Calculated properties

monoclinic arsenic triselenide, substitutional gold impurity at the arsenic site (AuAs), Wyckoff position 4e, coordinated by 3 Se at 2.43 Å on average; G₀W₀@r2SCAN + r2SCAN+rVV10 relaxation energies (remark: spin-orbit coupling matters here, and is left out; less sure for a partly filled d or f shell; not converged with the cell's size; not checked against measurements); trap level E_t − E_v (2-/-): 1.55 eV
an adatom of vanadium on free-standing monolayer 2H-WS2; r2SCAN+rVV10 with spin–orbit coupling (remark: such values missed their lab check); trap level E_t − E_v (-/0): 2.15 eV; trap depth E_c − E_t (-/0): -0.44 eV; absolute (0/-1) transition level (vacuum level = 0): -3.57 eV
normal spinel magnesium aluminate, palladium at an interstitial site (Pd_{i}); DD-RSH-CAM (remark: a lower state may be missing; less sure for a partly filled d or f shell; the host's gap may be too wide; this method missed its lab check); trap level E_t − E_v (2+/3+): 2.62 eV; trap depth E_c − E_t (2+/3+): 6.61 eV; trap level E_t − E_v (+/2+): 4.31 eV; trap depth E_c − E_t (+/2+): 4.92 eV; trap level E_t − E_v (0/+): 5.83 eV; trap depth E_c − E_t (0/+): 3.40 eV
ordered AlSb0.125As0.875 [F-43m], phosphorus at an interstitial site (P_{i}), ordered phase of the alloy; r2SCAN with HSE06 band edges + a polaron self-interaction correction (remark: a lower state may be missing; may be too deep; a charge may not be stable); trap level E_t − E_v (0/+): 0.82 eV; trap depth E_c − E_t (0/+): 0.84 eV; trap level E_t − E_v (-/0): 0.90 eV; trap depth E_c − E_t (-/0): 0.75 eV
baddeleyite (zirconia), defect pair of a substitutional germanium impurity at the zirconium site and a substitutional fluorine impurity at the oxygen site (GeZr–FO), ground-state configuration in each charge state; DFT (r2SCAN) (remark: not checked against measurements); trap level E_t − E_v (-/+): 2.78 eV; pressure coefficient of the (+1/-1) transition level relative to the valence band maximum: 32 meV/GPa; shift per unit pressure of the (+1/-1) trap depth measured from the conduction band edge, E_C − E_T: -31 meV/GPa
O interstitial in amorphous Ga-Zn-O (Ga:Zn = 1:2), at a site where it rests at charge 0 as a peroxide ion, with O bonded to Ga at 1.97 Å, Zn at 2.29 Å, and O bonded to Zn at 2.05 Å, Ga at 2.11 Å, Zn at 2.21 Å; hybrid DFT (HSE06) (remark: a learned potential made the glass; not checked against measurements, and a related check on crystals missed; one site in one model); trap level E_t − E_v (2-/0): 1.68 eV
α-germanium selenide, substitutional tin impurity at the selenium site (SnSe); hybrid DFT (HSE06) (remark: a charge may not be stable); trap level E_t − E_v (2+/4+): 0.18 eV; trap depth E_c − E_t (2+/4+): 1.18 eV
antiferroelectric lead zirconate, substitutional chromium impurity at the zirconium site (CrZr); hybrid DFT (HSE06) (remark: less sure for a partly filled d or f shell; a charge may not be stable; the host's gap is unsure; this method missed its lab check); trap level E_t − E_v (4-/2-): 3.69 eV; trap depth E_c − E_t (4-/2-): 0.23 eV
AlN (aluminum nitride), defect pair of a substitutional hafnium impurity at the aluminum site and a substitutional germanium impurity at the aluminum site (HfAl–GeAl), ground-state configuration in each charge state; hybrid DFT (HSE06) (remark: not checked against measurements); trap level E_t − E_v (-/0): 4.72 eV; pressure coefficient of the (0/-1) transition level relative to the valence band maximum: 7 meV/GPa; shift per unit pressure of the (0/-1) trap depth measured from the conduction band edge, E_C − E_T: 37 meV/GPa
InAl3As4 [P-43m], interstitial Si, an ordered alloy; hybrid DFT (HSE06) (remark: a lower state may be missing; the guest may have taken a host atom's site; this method missed its lab check); trap level E_t − E_v (2+/4+): 0.32 eV; trap depth E_c − E_t (2+/4+): 1.83 eV
interstitial Zr inside the layer in free-standing monolayer ZrNCl (β); dielectric-dependent range-separated hybrid r2SCAN (remark: the same atoms are lower as another defect; a charge is only barely stable; such values missed their lab check); trap level E_t − E_v (0/+): 2.47 eV; trap depth E_c − E_t (0/+): 1.42 eV; absolute (+1/0) transition level (vacuum level = 0): -5.50 eV
zinc blende aluminum phosphide, substitutional platinum impurity at the aluminum site (PtAl); DD-RSH-CAM (remark: spin-orbit coupling matters here, and is left out; less sure for a partly filled d or f shell; a charge may not be stable); trap level E_t − E_v (+/2+): 0.10 eV; trap depth E_c − E_t (+/2+): 2.39 eV; trap level E_t − E_v (2-/-): 2.26 eV; trap depth E_c − E_t (2-/-): 0.23 eV